Computed values

* K3Na2TlF9 (P-3m1): DFT-r2SCAN formation energy -2.51 eV per atom
* Cs2CeHo2S6 (C2/m): r2SCAN+rVV10 electrons per atom (filled shells, S 3p) 4.8, band centre from the valence band top (filled shells, S 3p) -1.20 eV
* RbTe3O6F (#148): DFT-r2SCAN field gradient Vzz (F) -5.65 ×10²¹ V/m², field gradient's asymmetry (F) 0.00
* Rb2CaSnO4 (#82): DFT-r2SCAN distance to the next valence band 0.00 eV
* CsCoRhF6 (#74): r2SCAN+U electrons per atom (filled shells, F 2p) 5.7, band centre from the valence band top (filled shells, F 2p) -4.49 eV
* Ca3PdAg2 (#65): DFT-r2SCAN plasma frequency 5.29 eV, rms Fermi velocity 6.45 ×10⁵ m/s, resistivity times mean free path 12.9 ×10⁻¹⁶ Ω m², lowest plasma frequency 5.26 eV, highest plasma frequency 5.31 eV, resistivity times mean free path along best axis 12.3 ×10⁻¹⁶ Ω m²
* NaMn3(HPO4)2(PO4) (#15): r2SCAN+U bulk over shear modulus 2.35, longitudinal sound speed 6.66 km/s, transverse sound speed 3.47 km/s, mean sound speed 3.88 km/s, Debye temperature 521 K, minimum lattice thermal conductivity 1.5 W/(m K)
* YSc3Ni2 (Pmc21): DFT-r2SCAN plasma frequency 2.51 eV, rms Fermi velocity 2.39 ×10⁵ m/s, resistivity times mean free path 19.8 ×10⁻¹⁶ Ω m², lowest plasma frequency 1.83 eV, highest plasma frequency 2.86 eV, resistivity times mean free path along best axis 14.4 ×10⁻¹⁶ Ω m²